crystal & symmetry & case & method & remark & formation energy [eV/atom] \\
\hline
Pb2SbAuTe5 & No. 156 & - & optB88-vdW & doubtful: it includes the strain energy of another functional's geometry & -0.11 \\
Zn2SSe & No. 156 & - & r²SCAN & - & -0.90 \\
Ba2ScNbO6 & No. 25 & - & PBE & doubtful: it includes the strain energy of another functional's geometry & -3.05 \\
ReMoS4 & - & sheet & MACE-MPA-0 (machine-learned potential) & - & -0.67 \\
VW2MoS8 & No. 156 & - & LDA & doubtful: it includes the strain energy of another functional's geometry & -1.04 \\
Mg8S5Se3 & No. 156 & - & PBE+D3(BJ) & - & -1.39 \\
HgSiNP & No. 187 & - & PET-MAD-S 1.6 (machine-learned potential) & doubtful: it includes the strain energy of another functional's geometry & 1.19 \\
wurtzite boron monoarsenide & - & - & PBE & - & -0.02 \\